DFT results

Formula; Space group; Case; Functional; Remark; Change in relaxed cleavage energy per lithium atom (energy of segregation from the crystal to the cleaved surface, negative means embrittlement) [eV]; Change in relaxed work of separation ΔW_sep/W_sep,0 relative to the pure crystal [%]
Ir; Fm-3m; cleavage through a sheet of Li on Ir sites in the (111) plane, 3.91 Li per nm² or 1 per 4 primitive cells of the plane, neutral cell, cut between atomic planes 2.22 Å apart; PBEsol on rescaled r2SCAN geometries; the same calculation in r2SCAN missed its lab check; -0.07; -0.9